Computed values

HSE06 hybrid DFT predicts that a La atom occupying a Hf lattice site (LaHf) in ferroelectric orthorhombic hafnium(IV) oxide (charge 0, spin 1/2, about C1 symmetry, nucleus: O with 1 O at 2.08 Å and 4 Hf at 2.19 to 2.32 Å, 2.08 Å from the atom with the most spin) (remark: a lower, rearranged state exists; the electron may be partly the host's own) has an isotropic ¹⁷O hyperfine coupling a of -70.9 MHz, an axial ¹⁷O hyperfine coupling b (A∥ = a + 2b) of -64.7 MHz, a quadrupole coupling eQVzz/h of ¹⁷O of -6.29 MHz, a field-gradient asymmetry η of 0.25, a net spin on the atom (in its Voronoi cell) of 0.393 electrons and a net s spin on the atom (in its PAW sphere) of 0.011 electrons.